DFT results

We ran DFT (PBEsol) on Li2NbBiO6 in R-3, #148 and found that its ΘD (elastic) is 524.3 K.

When YScInGaN4 in P2/m, #10 is calculated with DFT-LDA, the ΘD (elastic) is 517.6 K.

When FeRu in P4/mmm, #123 is calculated with PET-OMat-S (machine-learned potential), the ΘD (elastic) is 496.0 K.

We ran PET-MAD-S 1.6 (machine-learned potential) on Zr6CN5 in C2/m, #12 and found that its ΘD (elastic) is 641.9 K.

When Al3GaP4 in Pm is calculated with DFT (PBEsol), the ΘD (elastic) is 490.9 K.

We ran MACE-MPA-0 (machine-learned potential) on ordered Zr0.25Hf0.75O2 in C222, #21 and found that its ΘD (elastic) is 334.8 K.

When Zr3VN4 in Cmmm, #65 is calculated with MACE-MPA-0 (machine-learned potential), the ΘD (elastic) is 593.4 K.

We ran SevenNet-l3i5 (machine-learned potential) on Sn3PbTe4 in Pm-3m, #221 and found that its ΘD (elastic) is 186.4 K.

When BaSrZrTiO6 in Pmm2 is calculated with MACE-MPA-0+D3(BJ) (machine-learned potential), the ΘD (elastic) is 519.4 K.

We ran PET-MAD-S 1.6+D3(BJ) (machine-learned potential) on CsKGeF6 in P3m1 and found that its ΘD (elastic) is 230.2 K.

When CsRbPtCl6 in F-43m, #216 is calculated with MACE-MPA-0 (machine-learned potential), the ΘD (elastic) is 133.7 K.

We ran DFT (PBE) on In2Al2P3As in Cmm2, #35 and found that its ΘD (elastic) is 351.6 K.

When MoW2O9 in P-3m1 is calculated with PET-OMAD-S (machine-learned potential), the ΘD (elastic) is 614.6 K.

When Co3NiPd4 in R-3m, #166 is calculated with EAM (force field), the ΘD (elastic) is 340.1 K.

We ran DFT (PBE) on Ti3Pt2NiGe3 in I-4m2 and found that its ΘD (elastic) is 351.1 K.

We ran SevenNet-l3i5 (machine-learned potential) on TiGeSi2N4O2 in P1, #1 and found that its ΘD (elastic) is 585.3 K.